At the PBE0-D3(BJ)/SMD//B3LYP-D4 with no outer waters and a literature proton hydration energy level, the acid dissociation [Zr(C3H2O4)2(H2O)4] ⇌ [Zr(C3H2O4)2(OH)(H2O)2]⁻ + H2O + H⁺ in aqueous solution (ligand, in any protonation state: malonate) (remark: the same calculation in ωB97M-V/SMD missed its lab check; the method's mean absolute error on like measurements is 4.1 log units) shows a negative base-10 logarithm of the acid dissociation constant at 25 °C of -0.9.

According to r²SCAN on HSE06 geometries, a complex of vanadium substituting for silicon and chlorine substituting for carbon in 4H-SiC (4H polytype, charge 0, spin 1, on the quasi-cubic site of C and the quasi-cubic site of Si, about Cs symmetry, nucleus: Si with 4 C at 1.84 to 1.93 Å, 2.7 Å from the atom with the most spin, mean of 2 alike) has a net spin within the atom's Voronoi cell of 0.018 electrons.

According to r²SCAN + T-matrix and Boltzmann transport, interstitial Fe in monoclinic HfO2 (space group P21/c) (charge +2, 2 unpaired electrons, no free-carrier scattering, 1e20 defects/cm³, averaged over directions) (remark: this method missed its lab check on dopants that give free carriers; the defect's scattering is probably a little low; leaves out scattering by the defect's spin or reorientation; the host's anharmonic force constants fit less well than usual) has a decrease in the lattice contribution to the thermal conductivity at 300 K of 16 % and an added lattice thermal resistivity Δ(1/κ_L) at 300 K of 14 m K/kW.

At the harmonic transition-state theory on RPBE//rev-vdW-DF2 level, the surface reaction H2O* → OH* + H* on the (211) face of iridium at an initial methylcyclopentadienyl (MeCp) coverage of 1.6 nm⁻² (supercell area of 1.82 nm²) (remark: any barrier to entering the layer is left out) shows a base-10 logarithm of the reaction probability per incident gas molecule at 300 °C, if not blocked by the layer of -5.3.

According to rev-vdW-DF2, cyclo[CH2CH2CH2CH2CH2CH2] on Si-terminated C49-type TiSi2(021) (a < c < b) has a r(C–C) within the adsorbate of 1.53 angstrom.

At the r²SCAN level, the tin-nitrogen pair (Sn_C–N_C) in diamond (C) (lowest-energy configuration for each charge state) shows a (1+/0) defect level above the top of the valence band of 2.83 eV, a pressure coefficient of the (+1/0) transition level relative to the valence band maximum of 11 meV/GPa and a linear pressure coefficient of E_CBM − ε(+1/0) of -5 meV/GPa.

According to HISS, an N vacancy with added O near the SiO2/GaN(1-100) interface (d_int = 0.5 Å (in GaN, from interface #1)) (remark: one site in one model; the defect moves or rebonds away from this site; includes a wider rearrangement of the stack; not checked against measurements) has a ΔE(passivation) with O2 molecules as the source or sink of atoms, for ε_F at midgap in GaN (negative values exothermic) of -4.67 eV and a passivation reaction energy (negative if exothermic) from H2O, releasing H2 (Fermi level at mid-gap of GaN) of -1.91 eV.

At the PW6B95-D3(BJ)//ωB97X-D3(BJ) level, the reactant complex of the gas-phase ligand exchange Ta((CH3)3CN)(N(CH3)2)3 + BH3 → TaH((CH3)3CN)(N(CH3)2)2 + BH2N(CH3)2 (S = 0) (remark: not checked against measurements) shows a H_rel (298 K, separated reactants as zero) of -175.3 kJ mol⁻¹.

At the DD-PBE0 on HSE06 geometries level, the nitrogen-silver pair (N_O–Ag_Zn) in ZnO (charge +1, spin 1/2, about Cs symmetry, nucleus: Zn with 3 O at 1.94 to 1.96 Å, 3.09 Å from the atom with the most spin, mean of 2 alike) (remark: this charge is never the stable one; the ground state is unsure; the isotropic part lacks core polarization) shows a ⁶⁷Zn Fermi contact parameter a of -57.6 MHz and a b(⁶⁷Zn) (hyperfine convention A∥ = a + 2b) of -3.91 MHz.

At the rev-vdW-DF2 level, atomic boron incorporated interstitially in tetragonal WSi2 just below its Si-terminated (112) facet (1.2 B nm⁻², minimum-energy subsurface site no deeper than 2.15 Å) shows a maximum host-atom displacement of 0.84 angstrom and a host deformation energy of 1.40 eV.

According to r²SCAN+rVV10, a vacuum-separated Hf0.5Zr0.5O2 (011) slab containing 8 cation planes and constructed from the nonpolar orthorhombic structure (space group Pbcn) (indexed with a = 4.9 Å, b = 5.7 Å, c = 5.2 Å, alternating Hf/Zr layers, coverage of 3 H2O per 38 Å² surface cell on each side) (remark: not checked against measurements) has a diagonal component of the surface stress tensor along the 4.95 Å cell edge (tension positive) of 1.36 N/m, a surface stress component perpendicular to the 4.95 Å axis (positive in tension) of 1.26 N/m and an abs. shear surface stress (along the 4.95 Å cell axis) of 0.03 N/m.

According to PBEsol ΔSCF on r²SCAN+rVV10 geometries, a surface Si atom (bonded to 3 Si, and to V of the adsorbate; 0.1 Å above the adsorbate-free surface's top heavy atom) beside the adsorbed product of the step Si-H* + V(NMe2)4 → Si-V(NMe2)3* + HNMe2 on silicon (100) surface in the 2×1 reconstruction with one hydrogen atom bonded to each dimer atom (at a coverage of 0.85/nm²) (remark: its lab check passed, but had no case like this; the product may have lower forms) has a BE(Si 2p3/2) relative to E_vac of the surface prior to adsorption (single-line experimental calibration) of 103.66 eV and a Si 2p3/2 core-level shift with respect to the substrate line of -0.33 eV.

At the BEEF-vdW on rescaled rev-vdW-DF2 geometries level, silicon diffusion from below toward the Pd(111) surface (θ = 1.7 Si atoms nm⁻², segregation from the preferred site 2.15–4.3 Å deep to the preferred surface site) (remark: not checked against measurements; metastable, as a structure with a displaced host atom lies lower; the saddle leads to a state with a displaced host atom; not the effective barrier, as the route passes a lower minimum that would trap the atom) shows an E_TS − E_IS without zero-point energy of 0.37 eV.

At the ωB97X-D3(BJ) level, gaseous BCl2(iPr-amd) (name: dichloro(N,N'-diisopropylacetamidinato)borane) shows a zero-point energy of 6.912 eV.

At the r²SCAN+rVV10 level, a shorted capacitor of tetragonal (P42/nmc) ZrO2 (100) between O-ended RuO2(100) electrodes (8 cation planes thick, clamped to the polar phase's lattice, pseudocubic indices, fourfold axis in the plane along the polar phase's long axis, rutile RuO2 strained to fit the film, single domain, at the wider of its two interfaces) (remark: not checked against measurements; an electrode reconstructed; an interface reacted) shows an areal density of contacts between oxygen in the film and ruthenium in the electrode of 7.5 per nm², a length of the shortest contact between oxygen in the film and ruthenium in the electrode of 1.94 angstrom, an average O(film)–Ru(electrode) contact distance of 1.98 angstrom, an areal density of contacts between zirconium in the film and oxygen in the electrode of 8.8 per nm², a length of the shortest contact between zirconium in the film and oxygen in the electrode of 2.07 angstrom and an average Zr(film)–O(electrode) contact distance of 2.19 angstrom.

According to LAK on r²SCAN geometries, an O atom (bonded to 1 In and 2 Ga; 2.76 Å from the defect) at an O vacancy (charge 0; the missing O was bonded to 1 In and 2 Ga; nearest metals Ga at 1.4 Å, In at 1.7 Å, Ga at 2.6 Å, Ga at 3.5 Å and Ga at 3.5 Å) in non-crystalline In-Ga oxide of metal composition In:Ga = 1:5 (remark: such values missed their lab check; a learned potential made the glass; includes a lasting rearrangement of the glass) has a NQCC C_Q for ¹⁷O of 4.18 MHz.